Computed values

crystal, case, method, remark, "log10 of the net rate per site in s⁻¹, ignoring competing reactions (150 °C)", "log10 of the net rate per site in s⁻¹, ignoring competing reactions (250 °C)", "log10 of the net rate per site in s⁻¹, ignoring competing reactions (350 °C)"
amorphous HfO2 with 6.7 OH per nm², "reaction Hf(NEtMe)4 → HfC12H32N4(H)* (in which the surface's O-H bond parts, with what it took from the surface in brackets; Hf(NEtMe)4 = tetrakis(ethylmethylamido)hafnium) at a full inhibitor layer of butylphosphonic acid (bound by BuPO3H2 + OH* → PC4H10O3* + H2O; 3.3 per nm²), less one molecule per cell,, 1.19 nm² cell, gas at 10 Pa", transition-state theory on HSE06-D3(BJ)//r2SCAN+rVV10, "not checked against measurements; from a constrained structure, not a true saddle; one patch of a glass that a learned potential made; the product can fall back, so it assumes a further step that takes 1 s; with estimated vibrations", 2.1, -1.3, -4.0